According to HSE06, the H_i–Sr_La pair in rhombohedral perovskite AlLaO3 (ground-state structure at each charge state q) (remark: rough, as the host's stress is far from linear; the pair may not be bound; depends on the cell's size; not checked against measurements) has an ε(0/-2) − E_VBM at ΔV/V = -1.5% (hydrostatic) of 4.523 eV and an ε(0/-2) − E_VBM at ΔV/V = +1.5% (hydrostatic) of 4.450 eV. According to HSE06, the Cu_i–C_O pair in alpha-Al2O3 (ground-state structure at each charge state q) (remark: the supercell may bias an open shell's anisotropy; not checked against measurements) has an ε(0/-1) − E_VBM at ΔV/V = -1.5% (hydrostatic) of 5.065 eV, an ε(0/-1) − E_VBM at ΔV/V = +1.5% (hydrostatic) of 4.947 eV, a CTL (0/-1) referenced to the valence band edge, -2% in-plane biaxial strain on (001) of 5.136 eV, a CTL (0/-1) referenced to the valence band edge, +2% in-plane biaxial strain on (001) of 4.631 eV, a thermodynamic transition level (0/-1) relative to the valence band maximum, uniaxial stress along [100] giving -1% strain, energetically preferred orientation of 5.041 eV and a thermodynamic transition level (0/-1) relative to the valence band maximum, uniaxial stress along [100] giving +1% strain, energetically preferred orientation of 4.942 eV. According to HSE06, B on Si's site next to Ti on Hf's site in HfSiO4 (I41/amd) (in its lowest form at each charge) (remark: the pair may not be bound; the supercell may bias an open shell's anisotropy; not checked against measurements) has an ε(-2/-3) − E_VBM at ΔV/V = -1.5% (hydrostatic) of 6.637 eV, an ε(-2/-3) − E_VBM at ΔV/V = +1.5% (hydrostatic) of 6.304 eV, a CTL (-2/-3) referenced to the valence band edge, -2% in-plane biaxial strain on (001) of 6.687 eV, a CTL (-2/-3) referenced to the valence band edge, +2% in-plane biaxial strain on (001) of 6.249 eV, a thermodynamic transition level (-2/-3) relative to the valence band maximum, uniaxial stress along [100] giving -1% strain, energetically preferred orientation of 6.509 eV and a thermodynamic transition level (-2/-3) relative to the valence band maximum, uniaxial stress along [100] giving +1% strain, energetically preferred orientation of 6.405 eV. According to HSE06, the point defect Sb_Ga in zinc-blende GaP (ground-state structure at each charge state q) (remark: not checked against measurements) has an ε(+1/0) − E_VBM at ΔV/V = -1.5% (hydrostatic) of 1.458 eV, an ε(+1/0) − E_VBM at ΔV/V = +1.5% (hydrostatic) of 1.415 eV, a CTL (+1/0) referenced to the valence band edge, +2% in-plane biaxial strain on (001) of 1.255 eV and a CTL (+1/0) referenced to the valence band edge at +1% strain, uniaxial loading along [110] of 1.365 eV.